Computed values

KIn2ClBr2 (space group I4/mmm), (110) surface, 12.9 Å film; optB86b-vdW; calculated energy gap 2.25 eV
Sc₄PdCu₂Ga (space group No. 166); PBEsol; formation enthalpy -0.54 eV/atom